- bare, unpassivated (100) TiN, F atom (in F2S, which has no bond to the surface; bonded to S; one of 2 alike) of reacted SF6 (split into F2S (with no bond to the surface) and 4 × F (on Ti)), coverage = 0.86/nm2: r²SCAN ΔSCF on r²SCAN+rVV10 geometries (remark: not checked against measurements; other products may be lower) initial-state contribution to the F 1s core-level shift relative to F bonded to S in gas-phase SF$_6$, with the work function of the adsorbate-free surface added -3.41 eV
- α-cristobalite SiO$_2$(101) with a surface Si–CH$_3$ density of 4.9 nm⁻², F atom (in ClF, which has no bond to the surface; bonded to Cl) of reacted ClF3 (split into ClF (with no bond to the surface), CH3F (with CH3 from the slab, with no bond to the surface) and F (on Si)), coverage = 0.61/nm2: r²SCAN ΔSCF on r²SCAN+rVV10 geometries (remark: not checked against measurements; other products may be lower) initial-state part of the F 1s shift (relative to F bonded to Cl in gaseous ClF3, the mean over its unlike such atoms) -0.27 eV